First-principles data

Compound; System; Method; Remark; Result
clean Cu(111) surface; "reaction RuO4 → RuO3* + O* at a full inhibitor layer of HCOOH (bound by HCOOH → CHO2* + ½ H2; 6.7 per nm²), slab cell with a surface area of 1.48 nm²"; r2SCAN+rVV10; "a surface atom is drawn up, over an unknown barrier; an unconfirmed saddle; the inhibitors move aside, over an unknown barrier"; "length of the reacting Ru–O bond in the transition-state structure 2.52 angstrom; length of the reacting Ru–Cu bond in the transition-state structure 2.40 angstrom; length of the reacting O–Cu bond in the transition-state structure 1.88 angstrom"
amorphous Si3N4 with 4.3×10¹⁴ cm⁻² NH2 and 4.3×10¹⁴ cm⁻² NH; "reaction [C4H7O2]* + Ru(tmm)(CO)3 → [C4H7O2]Ru(tmm)(CO)2* + CO (Ru(tmm)(CO)3 = tricarbonyl(trimethylenemethane)ruthenium) at a full inhibitor layer of butanoic acid (bound by nPrCOOH + NH2* → C4H7O2* + NH3; 4.3 per nm²), less one molecule per cell,, slab cell with a surface area of 1.16 nm²"; r2SCAN+rVV10; "an unconfirmed saddle; one patch of a glass that a learned potential made; the slab has a lower form"; "length of the reacting Ru–O bond in the transition-state structure 2.79 angstrom; length of the reacting Ru–C bond in the transition-state structure 2.74 angstrom"
amorphous SiO2 with 4.1 OH per nm²; "reaction [C2F3O2]* + Ru(tmm)(CO)3 → [C2F3O2]Ru(tmm)(CO)2* + CO (Ru(tmm)(CO)3 = tricarbonyl(trimethylenemethane)ruthenium) at a full inhibitor layer of CF3COOH (bound by CF3COOH + OH* → C2O2F3* + H2O; 3.4 per nm²), 1.45 nm² cell"; r2SCAN+rVV10; "an unconfirmed saddle; one patch of a glass that a learned potential made; the slab has a lower form"; "length of the reacting Ru–O bond in the transition-state structure 2.61 angstrom; length of the reacting Ru–C bond in the transition-state structure 2.83 angstrom"
Cu2O(100) with bridging OH at an areal density of 5.6/nm², standing in for copper's native oxide; "reaction Ru(tmm)(CO)3 → Ru(tmm)(CO)2* + CO (Ru(tmm)(CO)3 = tricarbonyl(trimethylenemethane)ruthenium) at a full inhibitor layer of bis(dimethylamino)dimethylsilane (bound by SiMe2(NMe2)2 + H* → SiC4H12N* + C2H7N; 1.4 per nm²), slab cell with a surface area of 1.43 nm²"; r2SCAN+rVV10; -; "length of the reacting Ru–O bond in the transition-state structure 2.85 angstrom; length of the reacting Ru–C bond in the transition-state structure 3.18 angstrom"